DFT results

| crystal | space group | case | method | remark | result |
|---|---|---|---|---|---|
| Cu2 Ge1 S4 Sr1 | P3_221 | neutral interstitial H (H(i)), calculated in a cell of 24 atoms | BEEF-vdW | doubtful: the moment doesn't fit the electron count, so bands are partly filled on this k-mesh | net spin moment of the cell 0.747 μB; largest spin moment on one atom 0.142 μB |
| Ag1 Cd1 Mg1 Sc3 | I4/mmm | - | MACE-MPA-0 (machine-learned potential) | - | volume 21.8 Å³ per atom |
| Ca1 In2 Pt4 Y1 | P-6m2 | neutral In on the Y site (In(Y)), calculated in a cell of 32 atoms | DFT-r2SCAN | - | mean outward shift of the defect site's first shell of neighbours -0.050 Å; largest shift of a host atom 0.056 Å |
| Ge1 Sb1 Se1 | C2/m | sheet, 1-layer | rev-vdW-DF2 | - | ionization energy 4.74 eV |